According to r²SCAN + transition-state theory with r²SCAN vibrations, Ni2Si [Pnma] (stoichiometric crystal) (remark: this method missed its lab check on diffusion in compounds; a lower path may exist) has a Arrhenius activation energy at 300 °C of the net-transport (not tracer) diffusivity of Si (along a) of 2.83 eV, a log10 of the net-transport (not tracer) diffusivity of Si in cm²/s at 100 °C (along a) of -40.4, a log10 of the net-transport (not tracer) diffusivity of Si in cm²/s at 300 °C (along a) of -27.0, a log10 of the net-transport (not tracer) diffusivity of Si in cm²/s at 400 °C (along a) of -23.3, a prefactor of the net-transport (not tracer) diffusivity of Si (along a) of 0.008 cm²/s and an activation volume of the net-transport (not tracer) diffusivity of Si (along a) of 1.29 atomic volumes.